First-principles data

Formula	Case	Theory	Remark	Result
F ligand loss on Al/Rh-terminated RhAl(110) (Al(CH3CH(CH2)CH3)F2* → Al(CH3CH(CH2)CH3)F* + F*)	-	RPBE//rev-vdW-DF2	this method puts whole depositions too far uphill	reaction energy (each species adsorbed separately) 0.54 eV
clean W(110)	reaction Hf(MeCp)2Me(OMe) → Hf(MeCp)2(OMe)* + Me* (Hf(MeCp)2Me(OMe) = methoxo(methyl)bis(methylcyclopentadienyl)hafnium) at a full inhibitor layer of ethanol (bound by EtOH → C2H5O* + ½ H2; 6.7 per nm²), less one molecule per cell,, 1.48 nm² cell	optB88-vdW//r²SCAN+rVV10	not checked against measurements; a product has no bond to the surface, and might desorb; the reference layer relaxed to a lower form	reaction energy (from the separated reactants to the adsorbed products) 0.23 eV
*SiH2F2 → *SiH2F + *F on Mo3Si(110) (Si-terminated)	-	RPBE//rev-vdW-DF2	not checked against measurements	reaction energy (each species adsorbed separately) 0.41 eV
bare tetragonal SrTiO3(001), SrO-ended	etch step *OH + *OH → *O + H2O(g) (H2O forming from OH and a neighbouring OH; once the site has reacted with 2 HCl), 1.21 nm² cell	rev-vdW-DF2//r²SCAN+rVV10	not checked against measurements; the initial surface may have a lower form; the product is barely a minimum	reaction energy (to the adsorbed products, before desorption) 0.37 eV
amorphous SiO2 with 4.1 OH per nm²	reaction [C4H10O2Si]H* + RuO4 → [C4H10O2Si]ORuO2(OH)* at a full inhibitor layer of butyltrihydroxysilane (bound by Si(nBu)(OH)3 + H* → SiC4H11O2* + H2O; 2.8 per nm²), less one molecule per cell,, 1.45 nm² cell	rev-vdW-DF2//r²SCAN+rVV10	not checked against measurements; one patch of a glass that a learned potential made; the slab has a lower form	reaction energy (from the separated reactants to the adsorbed products) -1.16 eV
amorphous Al2O3 network	reaction Al-O + HCl → Al-Cl + H-O of one molecule with one Al-O bond, at one 1.79 Å bond picked as typical, with the attacked Al bonded to 4 O, and the leaving O to 3 Al at angles of 125° and 134° to the bond	r²SCAN+rVV10	this method missed its lab check on reaction energies; a learned potential made the glass; other bonds change too; the search is unsure in glasses with a metal; the molecule falls apart with no barrier	reaction energy (from the free gas and the empty glass, negative if favourable) 2.14 eV
bare TiN(100) slab	reaction Si2Cl6 → Si(SiCl3)Cl2* + Cl*, 1.16 nm² cell	rev-vdW-DF2//r²SCAN+rVV10	not checked against measurements; the product is barely a minimum	reaction energy (from the separated reactants to the adsorbed products) -2.58 eV
Al(N(CH3)2)2I* → Al(N(CH3)2)2* + I* on the Al-terminated Al3Ta(110) surface	-	optB88-vdW//rev-vdW-DF2	this method puts whole depositions too far uphill	reaction energy (each species adsorbed separately) 0.52 eV